{"compound": "bare monoclinic-phase HfO2 (001) substrate", "system": "N atom (bonded to N) of intact adsorbed N2, adsorbed at an areal density of 0.95/nm²", "method": "r2SCAN ΔSCF on r2SCAN+rVV10 geometries", "remark": "not checked against measurements; the surface is metastable, as it has a lower form; less sure, as electrons probably drifted into a level that the hole pulls down", "N 1s binding energy shift relative to N bonded to N in gas-phase N2 [eV]": -2.07, "final-state contribution to the N 1s core-level shift relative to N bonded to N in gas-phase N2 [eV]": -3.47}